Simulation summary

Task: estimate the DFT-HSE06 result for LiAg5I6 (space group P3m1).
Answer: calculated least direct gap 2.72 eV

Task: estimate the DFT-HSE06 result for orthorhombic Ca1 O4 Rh2 (space group No. 62).
Answer: calculated least direct gap 2.77 eV

Q: What does r²SCAN+U give for monoclinic Cd1 F5 Ni1 (space group No. 15)?
A: The calculated least direct gap is 1.50 eV.

Q: What does DFT-HSE06 give for tetragonal Al1 Li1 S2 (space group No. 122)?
A: The calculated least direct gap is 4.59 eV.

Task: estimate the DFT-HSE06 result for orthorhombic F7 Tl3 Zn2 (space group No. 65).
Answer: calculated least direct gap 4.49 eV

Q: What does PBE0 give for tetragonal Ruddlesden-Popper Sr₃Hf₂O₇?
A: The calculated least direct gap is 6.23 eV, the density is 6.89 g/cm³ and the energy above competing phases is 28 meV/atom.

Q: What does DFT-HSE06 give for tetragonal ordered Rb₀.₅K₁.₅O (space group No. 115)?
A: The calculated least direct gap is 3.00 eV.

Task: estimate the HSE06+D3 result for monoclinic Au1 Br4 Li1 (space group No. 15).
Answer: calculated least direct gap 2.10 eV, calculated band gap with spin-orbit coupling 1.87 eV, density 5.48 g/cm³ and energy above competing phases -31 meV/atom